VMn3Na2O8 (R-3m), at 8 GPa by WC → density of states within about 0.4 eV of the Fermi level 0.466 states/eV per atom, spin polarisation near the Fermi level 6.14 %, largest spin moment on one atom 2.335 μB
NaGe5 (P-421m) by r²SCAN → density of states within about 0.4 eV of the Fermi level 0.179 states/eV per atom
PbSn3Ge4Si4 (Cm), +1% uniaxial strain along [010] by GGA-PBEsol → density of states within about 0.4 eV of the Fermi level 0.068 states/eV per atom, energy relative to the unstrained cell 0.708 meV/atom, uniaxial stress, positive in tension 0.938 GPa
RuCo2NiSi8 (R3m), -2% biaxial strain in the (10-10) plane by GGA-PBE → density of states within about 0.4 eV of the Fermi level 0.327 states/eV per atom, energy relative to the unstrained cell 8.253 meV/atom, mean in-plane stress, positive in tension -4.796 GPa
Re3O4 (R-3m), at 3 GPa by GGA-PBEsol → density of states within about 0.4 eV of the Fermi level 0.449 states/eV per atom
MnFePtNi9 (P4mm), -2.4% biaxial strain in the (110) plane, other dimensions held by GGA-PBEsol → density of states within about 0.4 eV of the Fermi level 1.091 states/eV per atom, spin polarisation near the Fermi level -31.86 %, largest spin moment on one atom 2.946 μB, energy relative to the unstrained cell 23.95 meV/atom, mean in-plane stress, positive in tension -14.51 GPa
Nb2CN (Imma) by GGA-PBEsol → density of states within about 0.4 eV of the Fermi level 0.367 states/eV per atom, energy relative to the P4/mmm order -13.83 meV/atom
Mo2W2Ge3Si5 (Pm), +1% uniaxial strain along [010] by GGA-PBEsol (remark: doubtful: the average over energy may be far from the value at the Fermi level itself, and can even change the other way) → density of states within about 0.4 eV of the Fermi level 0.167 states/eV per atom
Zr2HfN3 (C2/m) by DFT-LDA → density of states within about 0.4 eV of the Fermi level 0.326 states/eV per atom
Nb6CN5 (P2/m) by GGA-PBE → density of states within about 0.4 eV of the Fermi level 0.430 states/eV per atom
CrNbW2N4 (P3m1), +1% biaxial strain in the (0001) plane by r²SCAN → density of states within about 0.4 eV of the Fermi level 0.484 states/eV per atom, energy relative to the unstrained cell 4.539 meV/atom, mean in-plane stress, positive in tension 7.132 GPa
Au10SrBa (P6/mmm) by DFT-LDA → density of states within about 0.4 eV of the Fermi level 0.371 states/eV per atom
SiGe5Sb8 (Pm) by DFT-LDA → density of states within about 0.4 eV of the Fermi level 0.318 states/eV per atom
Fe (I4/mmm) by GGA-PBE → density of states within about 0.4 eV of the Fermi level 1.282 states/eV per atom, largest spin moment on one atom 1.587 μB; vs observed: Fe (γ, Fm-3m): ordered moment = 0.7 μB (for Fe, neutron diffraction)
Ni5PtCoMn (Immm) by LDA (VWN) → density of states within about 0.4 eV of the Fermi level 1.328 states/eV per atom, spin polarisation near the Fermi level -35.36 %, largest spin moment on one atom 3.091 μB
δ-MoN (P63mc) by PW91 → density of states within about 0.4 eV of the Fermi level 0.404 states/eV per atom
Co2Pt5RuSi8 (Cm) by DFT-LDA → density of states within about 0.4 eV of the Fermi level 0.247 states/eV per atom
Al3Ta2C4 (P63/mmc), on the lattice of Zr2Al3C4 by GGA-PBEsol → density of states within about 0.4 eV of the Fermi level 0.147 states/eV per atom
YMn2GeC (Cmcm), spins alternating (100) planes by optB86b-vdW → density of states within about 0.4 eV of the Fermi level 0.822 states/eV per atom, largest spin moment on one atom 1.344 μB
SnHfW2S8 (C2/m) by GGA-PBE → density of states within about 0.4 eV of the Fermi level 0.407 states/eV per atom
AgPtRu2 (P3m1), +1.5% biaxial strain in the (0001) plane by GGA-PBEsol → density of states within about 0.4 eV of the Fermi level 0.709 states/eV per atom, mean in-plane stress, positive in tension 7.248 GPa
Mo3O (P-31c) by GGA-PBEsol → density of states within about 0.4 eV of the Fermi level 0.797 states/eV per atom
Ta3WSe4Te4 (P3m1) by LAK (remark: doubtful) → density of states within about 0.4 eV of the Fermi level 0.526 states/eV per atom
spinel Ti2MgO4, at 10 GPa by DFT-LDA → density of states within about 0.4 eV of the Fermi level 0.518 states/eV per atom